Task: estimate the r2SCAN+rVV10 result for SnZnS2 (R3m) (+1.5% biaxial strain parallel to (0001)).
Answer: calculated band gap 1.2 eV

Q: What does LDA+SOC give for ZrVAg (P4/nmm)?
A: The calculated band gap is 0.0 eV.

Q: What does HSE06 give for KCoSe2 (R3m)?
A: The calculated band gap is 1.5 eV.

Q: What does EV93 give for CaP3 (C2/m) (on the lattice of BaP3)?
A: The calculated band gap is 1.1 eV.